{"compound": "diffusion of the N vacancy along the Σ13 (31-40) twin boundary in WC-type TaN", "method": "RPBE", "remark": "not checked against measurements", "defect formation energy at the boundary minus that of the same defect in bulk TaN [eV]": -2.32}
{"compound": "Zn-substituted Pbca HfO2 (antipolar orthorhombic), Zn/(all cations) = 9.38%, compensating O vacancy site fraction = 4.69%", "system": "zero stress, one Hf29Zn3O61 special quasirandom structure (SQS)", "method": "HSE06 on r2SCAN+rVV10 geometries", "remark": "not checked against measurements", "energy referenced to the polar Pca21 structure [meV per formula unit]": -7.9}
{"compound": "180-degree domain wall lying in (010) in ferroelectric Pca21 Hf0.982Si0.018O2", "system": "tetragonal component switched, polar layers matched across the boundary, locally orthorhombic Pbca, one sample of random alloy disorder on 168 sites", "method": "LDA on r2SCAN+rVV10 geometries", "remark": "not checked against measurements", "domain wall energy [mJ/m²]": -41}
{"compound": "(010)-oriented monoclinic ZrO2 between two (001)-oriented TiN electrodes with O added at an areal density of 5.5 nm⁻²", "system": "mean line of the regular N atoms inside the electrode in a stack", "method": "r2SCAN ΔSCF", "remark": "one small model of the interface", "E_B(N 1s) relative to E_F, calibrated to one measured peak [eV]": 397.18}
{"compound": "gas-phase reaction MgCp(NHtBu) → MgCp + NHtBu", "method": "a collision-limit estimate on r2SCAN-D4//PBE0-D3(BJ)", "remark": "not checked against measurements", "log10 of the upper limit to the high-pressure-limit rate constant (s⁻¹) at 200 °C": -14.3, "log10 of the upper limit to the high-pressure-limit rate constant (s⁻¹) at 300 °C": -8.5, "log10 of the upper limit to the high-pressure-limit rate constant (s⁻¹) at 400 °C": -4.4}
{"compound": "adsorbate-free Rh (111) facet", "system": "Mo atom (bonded to 2 O and 2 Cl, and to Rh of the surface) of intact adsorbed MoO2Cl2, at a coverage of 1.01/nm²", "method": "r2SCAN on r2SCAN+rVV10 geometries", "remark": "at best metastable, as a reacted form is lower", "ground-state QTAIM charge of Mo [e]": 2.08, "atoms-in-molecules (AIM) charge on Mo with the core vacancy present and its charge counted [e]": 1.63, "change in adsorbate Bader electron population from the ground state to the core-hole state (overestimates electron transfer)": 1.14}
{"compound": "one Ge atom filling a monovacancy 2.2 Å beneath the Ta(110) surface", "method": "RPBE on rescaled rev-vdW-DF2 geometries", "remark": "the same calculation in rev-vdW-DF2 missed its lab check on pure metals", "formation energy of substitutional Ge on the Ta site (referenced to the elemental solids) [eV]": 0.07, "ΔE_seg (this site minus the equivalent site at 4.6 Å depth) [eV]": 0.36}
{"compound": "GaS/Ga2S3 heterobilayer with polar α-In2Se3-type Ga2S3", "system": "1×1-on-1×1 interface, polar layer strained to the common lattice, its dipole toward GaS relative to its dipole pointing away", "method": "HSE06 on r2SCAN+rVV10 geometries", "remark": "not checked against measurements", "shift in mean atomic-site electrostatic potential of GaS with respect to that of the polar layer [V]": 1.659}
{"compound": "carbon", "space_group": "Fd-3m", "system": "Re_C", "method": "DD-RSH-CAM", "remark": "not converged with the cell's size; spin-orbit coupling matters here, and is left out; less sure for a partly filled d or f shell", "trap level E_t − E_v (0/−) [eV]": 3.32, "trap depth E_c − E_t (0/−) [eV]": 2.23}
{"compound": "B2 ruthenium aluminide", "space_group": "Pm-3m", "system": "single-crystalline, specularity parameter p = 0, average over crystal orientations", "method": "r2SCAN + a Boltzmann size-effect model", "remark": "not checked against measurements; its bulk resistivity comes from a calculation that missed its lab check", "ρ_film (5 nm, 295 K) [μΩ cm]": 12.3, "ρ_film (10 nm, 295 K) [μΩ cm]": 9.51, "ρ_film (20 nm, 295 K) [μΩ cm]": 8.03, "ρ_film (50 nm, 295 K) [μΩ cm]": 7.17}
{"compound": "β-Si3N4(0001) with 6.0 NH2 and 6.0 NH per nm²", "system": "band of the symmetric N-H stretch of weakly hydrogen-bonded NH2 bonded to Si (7 modes per cell) at the reacting site before the step N-H* + MoF6 → N-MoF5* + HF, 1.5 nm² cell", "method": "r2SCAN+rVV10", "remark": "such values missed their lab check in r2SCAN+rVV10", "ω_harm (intensity-weighted mean) [cm^-1]": 3499, "harmonic frequency with H replaced by D [cm^-1]": 2529}
{"compound": "beta-Ga2O3", "space_group": "C2/m", "system": "Na on Ga's site, charge -1, spin 1/2, on the Ga site with 6 O at a mean 2.00 Å, about C1 symmetry, nucleus: O with 2 Ga at 1.90 to 2.05 Å and 1 Na at 2.28 Å, with the most spin", "method": "DD-PBE0 on HSE06 geometries", "isotropic hyperfine interaction with the oxygen-17 nucleus [MHz]": -54.5, "¹⁷O anisotropic hfi parameter (A∥ − a)/2 [MHz]": -132, "C_Q(¹⁷O) [MHz]": -14.6, "∫(ρ↑ − ρ↓) dV over the atom's Voronoi cell [electrons]": 0.894}
{"compound": "subsurface interstitial C under the Si-terminated Mo3Si(110) surface", "system": "1.5 C atoms/nm², most stable site 2.15 to 4.3 Å deep", "method": "rev-vdW-DF2", "remark": "this method missed its lab check on pure metals", "absorption energy E_abs (C from gaseous CH4 minus 2 H2, negative values exothermic) [eV]": 3.78, "ΔE relative to on-surface C [eV]": 1.39}
{"compound": "amorphous In-Ga-Zn oxide (In:Ga:Zn = 4:1:1)", "system": "O atom (bonded to 3 In and 1 Ga at 1.96 to 2.27 Å), defect-free, quenched sample 3", "method": "LAK on r2SCAN geometries", "remark": "such values missed their lab check; a learned potential made the glass", "¹⁷O NMR quadrupolar coupling parameter C_Q [MHz]": 1.90}
{"compound": "Br⁻ formation from gaseous AsOBr3 by electron-induced ion-pair dissociation, leaving a rearranged AsOBr2⁺ fragment", "method": "ωB97M-V//ωB97X-D3(BJ)", "remark": "not checked against measurements", "thermochemical onset at 0 K [eV]": 7.76}
{"compound": "a-SiO2 (4.1 OH/nm²)", "system": "reaction O-H* + BCl3 → O-BCl2* + HCl, lateral cell area 1.45 nm², under 10 Pa of gas", "method": "transition-state theory on rev-vdW-DF2//r2SCAN+rVV10", "remark": "not checked against measurements; one patch of a glass that a learned potential made; the slab has a lower form", "E_a,des of the gaseous product at 250 °C (Arrhenius) [eV]": 0.25, "log10 of the rate coefficient for desorption of the gaseous product in s⁻¹ at 250 °C": 12.9}
{"compound": "cubic aluminum arsenide", "system": "Zr_Al, dopant-favourable growth limit, (Δμ_Zr, Δμ_Al) = (-2.46, -1.04) eV with respect to the elements", "method": "r2SCAN with HSE06 band edges", "remark": "not checked against measurements", "formation energy in the +1 charge state with the Fermi level at the valence band maximum [eV]": 1.02, "formation energy in the -1 charge state with the Fermi level at the valence band maximum [eV]": 4.91, "defect formation energy E^f for a mid-gap Fermi level [eV]": 2.07}
{"compound": "conversion of aqueous [Cd(NH2OH)(H2O)5]²⁺ to [Cd(NH2OH)2(H2O)5]²⁺ by uptake of one NH2OH", "system": "ligand, in any protonation state: hydroxylamine", "method": "DLPNO-CCSD(T)/CBS//B3LYP-D4 plus ωB97M-V/SMD solvation with no outer waters", "remark": "the same calculation in ωB97M-V/SMD missed its lab check; the method's mean absolute error on like measurements is 9.5 log units", "log stability constant (log₁₀ K) at 25 °C": -1.8}
{"compound": "an O vacancy with added N near the interface of amorphous SiO2 on amorphous InGaZnO4", "system": "3.3 Å into the amorphous InGaZnO4 from interface 1", "method": "HSE06 hybrid DFT", "remark": "one site in one model; shallow levels aren't counted; the passivant doesn't stay bonded at the defect; includes a wider rearrangement of the stack; its depth differs with its charge", "stable defect charge at E_F − E_V = 0, with E_V that of a-InGaZnO4 [e]": 4, "thermodynamically stable charge state for E_F at the a-InGaZnO4 CBM [e]": -1}
{"compound": "unsupported (101) nanosheet comprising 8 cationic layers of orthorhombic Pca21-ZrO2", "system": "polar axis along c, 3 NH3 adsorbed on each surface per 37 Å² cell", "method": "one-shot HSE06 on r2SCAN+rVV10 orbitals and geometries", "remark": "this method missed its lab check; it may have no barrier to the lower form; sensitive to the arrangement of H; only metastable; the k-mesh can miss a band edge", "bulk-referenced ionization potential of the positively polarized surface [eV]": 4.94, "bulk-referenced IP on the negative side of the polarization [eV]": 6.80}
{"compound": "iridium", "space_group": "Fm-3m", "system": "B-steps, running along a close-packed direction with triangular microfacets, on the (111) surface, vicinal (553), 10.2 Å terraces, step height 1 ML, no reconstruction, avg. over Ir sites with CN = 9 for r_cut = 3.25 Å", "method": "DFT (PBEsol)", "atomic shift from the bulk-truncated position perpendicular to the vicinal plane (positive toward the vacuum) [Å]": -0.07, "mean bond-length relaxation (d − d_bulk)/d_bulk [%]": -1.1, "ε_d − E_F (occupied states only) [eV]": -3.24}
{"compound": "Be–Nb pair (neutral atoms, isolated)", "system": "lowest electronic state found, relative to the separated-atom limit", "method": "scalar-relativistic r2SCAN", "remark": "not checked against measurements", "E_int at R = 0.8 Å [eV]": 85.14, "E_int at R = 0.9 Å [eV]": 52.87, "E_int at R = 1 Å [eV]": 32.77, "E_int at R = 1.1 Å [eV]": 20.50, "E_int at R = 1.2 Å [eV]": 13.16, "E_int at R = 1.3 Å [eV]": 8.811}
{"compound": "bare (0001) face of ruthenium", "system": "reaction Ru(dmpd)2 → C14H21Ru* + H* (by C-H scission; Ru(dmpd)2 = bis(2,4-dimethylpentadienyl)ruthenium) at a full inhibitor layer of bis(dimethylamino)dimethylsilane (bound by SiMe2(NMe2)2 → SiC6H17N2* + ½ H2; 1.9 per nm²), less one molecule per cell,, surface cell area 1.57 nm²", "method": "r2SCAN+rVV10", "remark": "a spectator ligand has slipped on or left its metal; an unconfirmed saddle; the inhibitors move aside, over an unknown barrier", "Bader charge of the reacting Ru atom at the transition state [e]": 0.13, "Bader charge of the reacting C atom at the transition state [e]": -0.31, "Bader charge of the reacting H atom at the transition state [e]": -0.07}
{"compound": "unsupported 8-cation-layer Hf0.5Zr0.5O2 (110) slab cleaved from the monoclinic P21/c phase", "system": "bare, with alternating planes of hafnium and zirconium", "method": "r2SCAN+rVV10", "remark": "not checked against measurements", "distance between cation planes 1 and 2, counting from the side with the higher vacuum potential [Å]": 1.259, "distance between cation planes 2 and 3, counting from the side with the higher vacuum potential [Å]": 2.268, "distance between cation planes 3 and 4, counting from the side with the higher vacuum potential [Å]": 1.432, "distance between cation planes 4 and 5, counting from the side with the higher vacuum potential [Å]": 2.175, "distance between cation planes 5 and 6, counting from the side with the higher vacuum potential [Å]": 1.431, "distance between cation planes 6 and 7, counting from the side with the higher vacuum potential [Å]": 2.264}
{"compound": "free-standing (0001) film of 5 cation layers cut from layered hexagonal (P63/mmc) ZnO", "system": "indices defined for lattice constants 3.4, 3.4, 4.4 Å, nothing adsorbed", "method": "HSE06 on r2SCAN+rVV10 geometries", "remark": "not checked against measurements; the k-mesh can miss a band edge", "electron affinity E_vac − E_C (bulk E_C, avg. of both faces) [eV]": 3.66}
{"compound": "gas-phase dissociative ionization e⁻ + Hf(NMe2)(OH)2 → Hf(NMe2)(OH)⁺ + OH + 2 e⁻", "method": "B2GP-PLYP-D3(BJ)//ωB97X-D3(BJ)", "remark": "not checked against measurements", "thermochemical onset at 0 K [eV]": 11.51}
{"compound": "(2×1)-reconstructed Ge(100) surface with each dimer atom capped by a single H", "system": "etch step (*Ge)2(*GeH)GeF + HF(g) + H2O(g) → (*Ge)2GeF2 + *GeH2 + H2O(g) (HF breaking the Ge-Ge dimer bond, with H2O as the proton's relay), cell area 1.28 nm²", "method": "RPBE//r2SCAN+rVV10", "remark": "r2SCAN+rVV10 missed its lab check on barriers", "activation energy E_a with respect to the adsorbed reactant state [eV]": 1.53, "transition-state energy minus the sum of the isolated reactant energies [eV]": 1.13, "reverse activation energy relative to the adsorbed products [eV]": 1.29}
{"compound": "an isolated pair of neutral Ni and Au atoms", "system": "lowest electronic state found, head-on collision, by centre-of-mass energy", "method": "scalar-relativistic PBE0", "remark": "not checked against measurements", "turning-point distance for a collision energy of 1 eV [Å]": 1.843, "turning-point distance for a collision energy of 3 eV [Å]": 1.753, "turning-point distance for a collision energy of 10 eV [Å]": 1.582, "turning-point distance for a collision energy of 30 eV [Å]": 1.369, "turning-point distance for a collision energy of 100 eV [Å]": 1.108, "turning-point distance for a collision energy of 300 eV [Å]": 0.877}
{"compound": "Cl atom loss from gaseous SeO2Cl2 to form SeO2Cl", "method": "r2SCAN-D4//ωB97X-D3(BJ)", "remark": "not checked against measurements", "0 K bond dissociation energy [eV]": 1.93}
{"compound": "Zn(C2H5)Cl* dissociation into ZnCl* and C2H5* on Co(0001)", "method": "harmonic transition-state theory on RPBE//rev-vdW-DF2", "remark": "only an estimate, as no saddle converged; a reactant or product has no intact minimum", "common logarithm of the rate constant of the back reaction in s⁻¹ per site, at 300 °C and unit coverages": 4.6}
{"compound": "bare C54-TiSi2(001) vs. a-SiO2 (4.1 OH/nm²)", "system": "initial uptake of HfCl4 after the inhibitor bis(dimethylamino)dimethylsilane (100 Pa; a layer with a one-molecule gap in each cell wherever it stays), 10 Pa precursor partial pressure", "method": "transition-state theory on r2SCAN+rVV10 (no better than guessing on published processes)", "remark": "this method missed its lab check on sticking probabilities; first steps on ideal surfaces, not a film's selectivity; one patch of a glass that a learned potential made; the slab has a lower form; this approach missed its lab check on selectivity; uptake on SiO2 may be too high; uptake on TiSi2(001) may be too high", "log₁₀ of the uptake selectivity ratio, TiSi2(001) over SiO2, at 150 °C": 0.1, "log₁₀ of the uptake selectivity ratio, TiSi2(001) over SiO2, at 250 °C": 0.5, "log₁₀ of the uptake selectivity ratio, TiSi2(001) over SiO2, at 350 °C": 1.1}
{"compound": "AlN(0001) with 75% of the top-layer Al atoms terminated by OH and 25% by H2O", "system": "etch step *Al + *OH + HF(g) + HF(g) → *Al-F + HF(g) + H2O(g) (HF turning OH into H2O, with a second HF as the proton's relay), cell area 1.00 nm²", "method": "r2SCAN+rVV10", "remark": "other bonds change too; the polar slab has an unscreened field; the surface is metastable, as it has a lower form", "Al-F distance in the product between the atoms that were meant to bond [Å]": 3.36}